First-principles data

Q: What does HSE06 give for AgInOS [P2_1/c]?
A: The calculated band gap is 1.13 eV.

Task: estimate the HSE06+D3(BJ) result for TiSnTaS6 [R3] (+1.6% biaxial strain in the (0001) plane).
Answer: calculated band gap 0.00 eV

Q: What does r²SCAN give for intermetallic CuGa3 [Cmmm] (remark: doubtful: it relaxed to a cell whose proportions differ from the given one's by over 8%)?
A: The calculated band gap is 0.00 eV.

Task: estimate the HSE06 result for InSb2Sn [P4/mmm] (-1% biaxial strain in the (001) plane).
Answer: calculated band gap 0.00 eV

Q: What does r²SCAN give for Ni2Au3CuSn6 [P-31c] (at 4 GPa)?
A: The calculated band gap is 0.00 eV.

Q: What does HSE12s give for platinum telluride (Pt2Te3) [R-3m]?
A: The calculated band gap is 0.00 eV.

Task: estimate the HSE12s result for strontium iron tungstate (Sr2FeWO6) [Fm-3m] (spins alternating (111) planes) (remark: doubtful: the run may have ended in a false, metastable or unconverged electronic or spin state).
Answer: calculated band gap 2.89 eV

Q: What does QSGW give for corundum-type indium oxide?
A: The calculated band gap is 3.62 eV.
Measurements on In2O3 (R-3c) find an optical gap of 3.7 eV (corundum (α)).

Task: estimate the HISS result for molybdenum trisulfide (MoS3) [Cmcm].
Answer: calculated band gap 0.00 eV

Task: estimate the r²SCAN result for Ge6Se5Te [C2/m] (+1.5% uniaxial strain along [100]) (remark: doubtful: the gap is so narrow that the bands may be crossed or inverted).
Answer: calculated band gap 0.12 eV

Q: What does PBEsol give for AlAsGa6Sb6 [R3m] (at 2 GPa)?
A: The calculated band gap is 0.00 eV.

Q: What does HSE06 give for Lu2NO [R-3m]?
A: The calculated band gap is 0.00 eV.

Q: What does HSEsol give for cadmium silicide (Cd2Si) [Fm-3m]?
A: The calculated band gap is 0.00 eV.

Q: What does BEEF-vdW give for strontium titanium nickel arsenide (SrTiNiAs2) [C2]?
A: The calculated band gap is 0.00 eV.

Task: estimate the HSE06 result for F8Nb2O2Pb [P-1].
Answer: calculated band gap 5.50 eV

Task: estimate the HSE12+SOC result for cesium magnesium iodide (CsMg2I5) [C2].
Answer: calculated band gap 4.63 eV

Task: estimate the HSE06 result for niobium nickel silicide (NbNiSi3) [Cmmm] (-0.8% uniaxial strain along [001]).
Answer: calculated band gap 0.00 eV

Q: What does HSE06 give for intermetallic CoCu8 [I4/mmm]?
A: The calculated band gap is 0.00 eV.

Task: estimate the PBEsol result for As3Ga4InP2 [R3m].
Answer: calculated band gap 0.16 eV

Q: What does HSE06 give for Cu2ZnCdGa2S6 [P1] (+1.2% biaxial strain in the (001) plane)?
A: The calculated band gap is 1.60 eV.

Task: estimate the HSE06 result for Hg3Se2SnTe2 [P4/mmm].
Answer: calculated band gap 0.00 eV

Q: What does HISS give for intermetallic AuAl [P2_1/m]?
A: The calculated band gap is 0.00 eV.
Measurements on it find a band gap of 0 eV (monoclinic B31, metallic, no gap).

Q: What does AM05 give for calcium tantalum oxide (Ca2TaO3) [Immm]?
A: The calculated band gap is 0.00 eV.

Task: estimate the LC-ωPBE result for lithium copper tantalum sulfide (Li2CuTaS4) [Pc].
Answer: calculated band gap 7.54 eV